{"compound": "Ca2MgPd2", "space_group": "Immm", "method": "phonons alone in PBEsol, at 300 K", "electronic mean free path ℓ at T = 300 K [nm]": 22.2}